Simulation summary

| Compound | Symmetry | Method | Result |
|---|---|---|---|
| Rb$_{3}$Ca$_{2}$H$_{7}$ | I4/mmm | HSE06 | theoretical min. direct gap 4.36 eV; theoretical electronic band gap E$_{g}$ with SOC included 4.36 eV |
| Lu2CuB4O10 | P21/c | r2SCAN | theoretical min. direct gap 1.39 eV |